DFT results

Formula	Space group	System	Functional	Remark	Substitutional energy [eV]
Ga3Al2As5	I-4m2	Zn substituting for Ga (site 2 of 2), 1 in 9	r²SCAN	-	0.95
KZn4P3	No. 166	point defect Hg_Zn (4-fold site), 1 in every 16 substituted	PBEsol	-	0.75
LiBiF4	I41/a	S substituting for F, 1 in 16	HSE06	-	5.35
W$_2$As$_3$	C2/m	iridium substituting for tungsten (8-fold site), 1/12 substitution	r2SCAN+SOC	doubtful: it includes the strain energy of another functional's geometry	0.11
Sr2Pd3AuGa4	P-4m2	In substituting for Ga (site 1 of 3), 1 in 16	r²SCAN	-	0.14
ScCuZrSe$_4$	Imma	yttrium substituting for scandium, 1/4 substitution	r²SCAN	-	-0.33
W$_3$S$_4$Te$_2$	Cm	selenium substituting for tellurium (site 1 of 2), 1/6 substitution	vdW-DF	doubtful: it includes the strain energy of another functional's geometry	-0.96
Ga$_2$AlSb$_3$	Pmm2	cadmium substituting for gallium (site 2 of 3), 1/8 substitution	r²SCAN	-	0.75
Au2CuAlTe4	I-42m	Zn substituting for Cu, 1 in 4	PET-MAD-S 1.6 (machine-learned potential)	-	-0.88
Mg$_3$Zr$_4$	P6$_3$/m	tin substituting for magnesium, 1/12 substitution	PBEsol	-	-1.22
infinite-layer SrCuO$_2$	P4/mmm	molybdenum substituting for strontium, 1/8 substitution	r²SCAN	doubtful	2.79
CuAlTe2	I-42d	Sn substituting for Te, 1 in 16	HSE06	doubtful: it includes the strain energy of another functional's geometry	2.69
Co$_2$AlSi$_2$	P$\bar{3}$m1	platinum substituting for aluminum, 1/6 substitution	r²SCAN	-	1.74
AgIn2SbTe2	Cm	Ge substituting for In, 1 in 12	PBEsol	-	1.03
Ti$_2$TaZn$_6$	P6/mmm	magnesium substituting for zinc, 1/18 substitution	r2SCAN+SOC	doubtful: it includes the strain energy of another functional's geometry	0.97
Hf$_2$Ta$_2$CN$_3$	P$\bar{3}$m1	vanadium substituting for tantalum, 1/8 substitution	optPBE-vdW	-	0.57
PtBiSe	P2$_1$3	antimony substituting for bismuth, 1/8 substitution	HSE06	-	-0.26
Nb14VPt	P4/mmm	Ti substituting for Nb (site 1 of 5), 1 in 28	r2SCAN+SOC	-	0.06
Ba$_5$Pd$_2$Sn	Fmmm	potassium substituting for barium (site 3 of 3), 1/20 substitution	r²SCAN	doubtful	0.37
Ti$_3$VC$_2$N$_2$	P4/mmm	tin substituting for vanadium, 1/4 substitution	HSE06	-	5.67
rock-salt indium arsenide	Fm$\bar{3}$m	bismuth substituting for arsenic, 1/16 substitution	r2SCAN+SOC	doubtful: it includes the strain energy of another functional's geometry	0.43
Mg$_3$Cu$_8$In	P3m1	tin substituting for magnesium (next to 12 Cu, 1 In and 3 Mg), 1/9 substitution	optB88-vdW	doubtful: it includes the strain energy of another functional's geometry	0.59
Ta$_2$Nb$_2$Mn	I4/mmm	titanium substituting for tantalum, 1/10 substitution	mBEEF	doubtful: it includes the strain energy of another functional's geometry	0.02
silver aluminum sulfide	P3m1	niobium substituting for silver, 1/9 substitution	AM05	doubtful: it includes the strain energy of another functional's geometry	1.94
Nb$_6$PtAg	Pm$\bar{3}$	nickel substituting for platinum, 1/4 substitution	HSE06	doubtful: it includes the strain energy of another functional's geometry	2.05
Sn$_3$SeTe$_2$	P$\bar{3}$m1	antimony substituting for selenium, 1/4 substitution	MS-PBEl	doubtful	0.79
Al$_4$N$_2$PAs	P3m1	silicon substituting for arsenic, 1/4 substitution	rev-vdW-DF2	doubtful: it includes the strain energy of another functional's geometry	1.04
Mg2Cd2ZnS5	Imm2	Cl substituting for S (site 5 of 5), 1 in 15	HSE06	doubtful: it includes the strain energy of another functional's geometry	1.44
BaTiO3	Amm2	Y substituting for Ba, 1 in 8	PBEsol	-	-0.27
UCo3	C2/m	Rh substituting for Co (site 1 of 3), 1 in 27	rVV10	doubtful: it includes the strain energy of another functional's geometry	-0.07
PdCu$_7$	Fm$\bar{3}$m	nickel substituting for palladium, 1/4 substitution	HSE06	doubtful: it includes the strain energy of another functional's geometry	0.84
BaPdCu$_5$P$_2$	P4/mmm	arsenic substituting for phosphorus, 1/8 substitution	HSE06	-	0.16